compound	case	method	remark	result
amorphous HfO2 with 6.7 OH per nm²	reaction [C4H9S]* + ZnEt2 → Et* + [C4H9S]ZnEt (ZnEt2 = diethylzinc) at a full inhibitor layer of butanethiol (bound by BuSH + OH* → C4H9S* + H2O; 3.3 per nm²), 1.19 nm² cell	HSE06-D3(BJ)//r2SCAN+rVV10	not checked against measurements; in the adsorbed product the ligand only bridges to the surface; one patch of a glass that a learned potential made	reaction energy from the separated reactants to the adsorbed products -0.20 eV
TiN (100), bare	RuO4 adsorbed on a full inhibitor layer of butyltrihydroxysilane (bound by Si(nBu)(OH)3 → SiC4H11O3* + ½ H2; 5.6 per nm²), in-plane cell area 1.78 nm², pressure of the gas 10 Pa	transition-state theory on rev-vdW-DF2//r2SCAN+rVV10	not checked against measurements; with estimated vibrations	log10(θ) at adsorption-desorption equilibrium for the intact molecule, 250 °C, reactions ignored -7.6